Sn incorporated on the Bi sublattice (SnBi) in NiBiF₅ (C2/c) (1 in every 4 substituted) was studied in PBEsol+U (remark: not the ground state), where its total spin moment m_s of the cell equals 7 μ_B and its largest local magnetic moment (spin contribution) equals 1.772 μ_B.

Within DFT (r2SCAN), P incorporated on the Se sublattice (PSe) (site 2 of 2) in ordered BaS₀.₂Se₀.₈ (Immm) (1 in every 20 substituted) is found to have a total spin moment m_s of the cell of 1 μ_B and a largest local magnetic moment (spin contribution) of 0.705 μ_B.

A neutral In vacancy (VIn) (site 3 of 4) in In₄Ga₃AlAs₈ (Pm) (supercell of 32 atoms) was studied in HLE16 (remark: doubtful: the moment doesn't fit the electron count, so bands are partly filled on this k-mesh), where its total spin moment m_s of the cell equals 2.699 μ_B and its largest local magnetic moment (spin contribution) equals 0.453 μ_B.

Within HSE12s, Mo substituting for Cr in CrWN2 (Cm) (1 in 8) is found to have a total spin moment m_s of the cell of 2.003 μ_B and a largest local magnetic moment (spin contribution) of 3.159 μ_B.

Sb substituting for Se in CdAl4P4Se (R3m) (1 in 4) was studied in rev-vdW-DF2 (remark: doubtful: the moment doesn't fit the electron count, so bands are partly filled on this k-mesh), where its total spin moment m_s of the cell equals 0.552 μ_B and its largest local magnetic moment (spin contribution) equals 0.131 μ_B.

Within AM05, Se incorporated on the I sublattice (SeI) in FrICl₂ (R3̄m) (1 in every 8 substituted) is found to have a total spin moment m_s of the cell of 0.999 μ_B and a largest local magnetic moment (spin contribution) of 0.433 μ_B.

Zr substituting for Cu in Cu2CdSiS4 (Pmn21) (25% Zr) was studied in vdW-DF-cx (remark: doubtful), where its total spin moment m_s of the cell equals 0.332 μ_B and its largest local magnetic moment (spin contribution) equals 0.183 μ_B.

N incorporated on the O sublattice (NO) in barium manganese tungstate (I4/mmm) (1 in every 18 substituted) was studied in DFT (PBEsol) (remark: not the ground state; doubtful: the moment doesn't fit the electron count, so bands are partly filled on this k-mesh), where its total spin moment m_s of the cell equals 13.86 μ_B and its largest local magnetic moment (spin contribution) equals 4.034 μ_B.

Within r2SCAN+rVV10, Sn incorporated on the As sublattice (SnAs) in Cd₃AsI₃ (Pm) (1 in every 4 substituted) is found to have a total spin moment m_s of the cell of 0.999 μ_B and a largest local magnetic moment (spin contribution) of 0.184 μ_B.

A neutral As vacancy (VAs) (next to 3 Al and 1 In) in InAl₃P₂As₂ (P3m1) (supercell of 72 atoms) was studied in DFT (r2SCAN) (remark: doubtful: the moment doesn't fit the electron count, so bands are partly filled on this k-mesh), where its total spin moment m_s of the cell equals 0.750 μ_B and its largest local magnetic moment (spin contribution) equals 0.077 μ_B.

Re incorporated on the Al sublattice (ReAl) (site 1 of 2) in calcium monoaluminate (P2₁/m) (1 in every 8 substituted) was studied in DFT (LDA), where its total spin moment m_s of the cell equals 2 μ_B and its largest local magnetic moment (spin contribution) equals 1.430 μ_B.

Ge incorporated on the S sublattice (GeS) (site 2 of 3) in titanium trisulphide (P2₁/m) (1 in every 24 substituted) was studied in DFT (LDA), where its total spin moment m_s of the cell equals 0.003 μ_B and its largest local magnetic moment (spin contribution) equals 0.001 μ_B.

Neutral antisite As on the In sublattice (AsIn) (site 3 of 6) in In₆AlAs₆Sb (R3m) (supercell of 42 atoms) was studied in DFT (PBEsol) (remark: doubtful: it relaxed to a cell whose proportions differ from the given one's by over 8%), where its total spin moment m_s of the cell equals 0.209 μ_B and its largest local magnetic moment (spin contribution) equals 0.039 μ_B.

Within MS1, Mo incorporated on the Pb sublattice (MoPb) in alpha-plumbous oxide (1 in every 16 substituted) is found to have a total spin moment m_s of the cell of 1.985 μ_B and a largest local magnetic moment (spin contribution) of 1.469 μ_B.

F incorporated on the O sublattice (FO) (site 2 of 4) in monoclinic Ba₂CoSi₂O₇ (1 in every 28 substituted) was studied in r2SCAN+rVV10, where its total spin moment m_s of the cell equals 11 μ_B and its largest local magnetic moment (spin contribution) equals 2.559 μ_B.

Within hybrid DFT (HSE06), N incorporated on the O sublattice (NO) in LaIrSbO₆ (P312) (1 in every 18 substituted) is found to have a total spin moment m_s of the cell of 2 μ_B and a largest local magnetic moment (spin contribution) of 0.707 μ_B.

Zn substituting for Al in YAB (YAl3B4O12) (R32) (1 in 6) was studied in r2SCAN+rVV10, where its total spin moment m_s of the cell equals 1 μ_B and its largest local magnetic moment (spin contribution) equals 0.132 μ_B.

Within DFT (PBEsol), a neutral Fe interstitial in RbAg2FeV2O8 (P-3) (42-atom cell) (remark: not the ground state) is found to have a total spin moment m_s of the cell of 17 μ_B and a largest local magnetic moment (spin contribution) of 3.631 μ_B.

A neutral F vacancy (Vac_F) (3-fold site) in V₂OF₄ (P1̄) (supercell of 28 atoms) was studied in r2SCAN+D3(BJ), where its total spin moment m_s of the cell equals 17 μ_B and its largest local magnetic moment (spin contribution) equals 1.727 μ_B.

Within DFT (PBEsol), a neutral P-on-In antisite (site 2 of 2) in In3AlP2As2 (C2) (32-atom cell) (remark: doubtful) is found to have a total spin moment m_s of the cell of 0.177 μ_B and a largest local magnetic moment (spin contribution) of 0.022 μ_B.

N substituting for O (site 1 of 4) in Zr2TiGeO8 (Cmm2) (1 in 16) was studied in DFT (r2SCAN), where its total spin moment m_s of the cell equals 0.999 μ_B and its largest local magnetic moment (spin contribution) equals 0.602 μ_B.

Be substituting for C in C (Fd-3m) (1 in 54) was studied in PBEsol+SOC (remark: doubtful), where its total spin moment m_s of the cell equals 0.301 μ_B and its largest local magnetic moment (spin contribution) equals 0.042 μ_B.

A neutral Ca vacancy in Ca2CdI6 (P-31m) (27-atom cell) was studied in r2SCAN+D3(BJ)-ATM, where its total spin moment m_s of the cell equals 2 μ_B and its largest local magnetic moment (spin contribution) equals 0.381 μ_B.

As substituting for S (site 1 of 3) in Ag2CdSiS4 (Pmn21) (1 in 16) was studied in vdW-DF-C09, where its total spin moment m_s of the cell equals 0.927 μ_B and its largest local magnetic moment (spin contribution) equals 0.391 μ_B.